Simulation summary

a mean-field microkinetic model on RPBE//rev-vdW-DF2 (worse than guessing on published processes) run on thermal atomic layer deposition of Pt on Pt(111) using Pt(CH3)2(cod) followed by O2 and then CH3OH, doses: 10 Pa for 2 s then 100 Pa for 10 s then 100 Pa for 10 s, with 5 s purges, cod: 1,5-cyclooctadiene (remark: this model missed its lab check; depends on steps whose barriers are unknown; the precursor already loosens a ligand as it lands; the model has no sink for the precursor's carbon, so any that stays limits growth; etching; that may be false, as this functional puts deposition too far uphill; etching may be this functional's error) finished: net Pt growth per cycle (300 °C) = -0.25 atoms/nm², net Pt growth per cycle (400 °C) = -3.1 atoms/nm²
LAK on r2SCAN geometries run on amorphous In-Ga-Zn-O (In:Ga:Zn = 5:1:6), Zn atom (bonded to 4 O; to 5 O without the defect; 2.55 Å from the defect) at an O vacancy (charge +2; the missing O was bonded to 2 In and 2 Zn; nearest metals Zn at 2.2 Å, In at 2.2 Å, Zn at 2.6 Å, In at 2.6 Å and Ga at 3.3 Å) (remark: such values missed their lab check; a learned potential made the glass) finished: quadrupole coupling C_Q of ⁶⁷Zn = 13.6 MHz
transition-state theory on HSE06//r2SCAN+rVV10 with r2SCAN+rVV10's prefactor run on single indium adatom supported on monolayer SnS2 in the 1T phase (remark: the same calculation in r2SCAN+rVV10 missed its lab check on barriers; the program warned about an electronic state; may depend on the cell and k-mesh) finished: rate per path of hopping in the easiest direction (25 °C) = 2e+10 s⁻¹, rate per path of hopping in the easiest direction (100 °C) = 4.6e+10 s⁻¹
r2SCAN+rVV10 run on In_4 cluster on monolayer MoTe2, lowest in energy among the flat-lying isomers finished: shortest In-In distance within the cluster = 2.95 Å, shortest distance to a surface Te atom = 3.03 Å, net Bader charge on the cluster = 0.42 e, net Hirshfeld spin moment on the cluster = 0.0 μB, adhesion energy against the free cluster frozen in this shape (positive if bound) = 2.04 eV
r2SCAN run on Mo [Im-3m], ordered alloy with V on 1 of 16 Mo sites, neutral Mo15V cell of symmetry Pm-3m, in tension along [100], other stresses relaxed finished: strain energy (at 15% tensile strain) = 295.3 meV/atom, strain energy (at 17.5% tensile strain) = 361.3 meV/atom
rev-vdW-DF2 run on (101) surface of α-cristobalite SiO2 with 4.9 Q³ silanols/nm², band of the bend of CH bonded to two C (the 6th highest in wavenumber of 8 such; one mode per cell) at the reacting site after the step O-H* + SiPh(OMe)3 → O-SiPh(OMe)2* + MeOH, 1.6 nm² per periodic cell (remark: not checked against measurements; the product may have lower forms) finished: infrared intensity (per cell, field normal to the surface) = 0.2 km/mol
HSE06 run on interstitial H near the interface of SiO2 on 4H-SiC(1-100), 5.6 Å into the 4H-SiC from interface 2, bonded to 1 C at charge +1, bonded to 4 Si at charge -1 (remark: one site in one model; shallow levels aren't counted) finished: stable charge with the Fermi level at the VBM of 4H-SiC = 1 e, stable charge with the Fermi level at the CBM of 4H-SiC = -1 e
r2SCAN run on hydroxylated monoclinic HfO2(-111), with 2.3 terminal OH and 2.3 bridging OH per nm², then modified (OH replaced by Cl: 3.1 per nm²), recoil ejection of HfCl2 from the surface, kick along the outward normal to the group HfCl2 as a whole with ligands that it shared with its neighbours, which has 5 Hf-O and 3 Cl-Hf bonds to the surface and whose Hf lies 1.83 Å below the highest atom, 1.31 nm² cell at 0 K finished: mean length of its Hf-O bonds to the surface (before the kick) = 2.11 Å, mean length of its Cl-Hf bonds to the surface (before the kick) = 2.86 Å, mean Hf-Cl bond length within the group (before the kick) = 2.77 Å, total Bader charge of the group (before the kick) = 1.21 e, Bader charge of the kicked Hf (before the kick) = 2.61 e, mean Bader charge of the Hf bonded to it (before the kick) = 2.61 e
RPBE on r2SCAN geometries run on V2AlC [P63/mmc], interstitial Li (remark: not checked against measurements) finished: solution energy (against bulk Li) = 2.60 eV
optB88-vdW//rev-vdW-DF2 run on adsorbed Si2H6 reacting with adsorbed Cl to give adsorbed SiH3SiH2 plus adsorbed HCl on the Si-terminated (10-12) surface of TaSi2 precovered with 9.2 Cl per nm², slab cell with a surface area of 1.53 nm² (remark: the same calculation in rev-vdW-DF2 missed its lab check on clean surfaces' barriers; the surface itself rearranges; the layer rearranges into a higher form than its reference, and a lower one may exist; the layer has a lower arrangement that the search missed; the barrier may be too high, as the path starts above the reactants' lowest state; may include a further rebuilding of the surface; the layer is metastable) finished: reverse activation barrier from the separately adsorbed products = 2.12 eV
PBEsol on rescaled r2SCAN geometries run on SrO [Fm-3m], cleavage on the (111) plane, with a stepped cut in a cell of 7.30 × 7.30 Å at 60° (remark: not checked against measurements; may depend on the slab's thickness) finished: relaxed work of separation (both faces together, for the lowest structure found in r2SCAN) = 2.46 J/m²
r2SCAN with half a core hole run on non-crystalline In-Zn oxide of metal composition In:Zn = 2:1, O atom (neighbours Zn at 2.02 Å (which has 4 O), In at 2.10 Å (5 O), In at 2.14 Å (4 O), In at 2.19 Å (6 O)), pristine structure from quench run 6, 1 eV line broadening, absolute energy scale set by the measured peak of ZnO (remark: not checked against measurements; a learned potential made the glass) finished: peak cross-section of the O K-edge absorption (1st of 2 peaks) = 1.04 Mb, peak cross-section of the O K-edge absorption (2nd of 2 peaks) = 1.25 Mb